Q: What does r2SCAN+rVV10 give for Sn₂SiGe₃ (P3m1, trigonal)?
A: The DOS near EF (about ±0.2 eV) is 0.029 states/eV per atom.

Q: What does r²SCAN give for TaN (P6₃/mmc, hexagonal) (-1.5% biaxial strain in the (11-20) plane)?
A: The DOS near EF (about ±0.2 eV) is 0.141 states/eV per atom, the ΔE vs. the undeformed cell is 11.21 meV/atom and the mean in-plane normal stress in the tension-positive convention is -11.21 GPa.

Q: What does PET-MAD-S 1.6 (machine-learned potential) give for MgZnCl₄ (I4₁/amd, tetragonal)?
A: The lowest zone-center optical phonon frequency (negative if imaginary) is -199.7 cm^-1.

Task: estimate the PET-OMAD-S+D3(BJ) (machine-learned potential) result for BiSbSeTe2 (R3m) (+0.75% biaxial strain in the (0001) plane) (remark: without LO-TO splitting).
Answer: highest phonon wavenumber at q = 0 (without LO–TO splitting) 168 cm^-1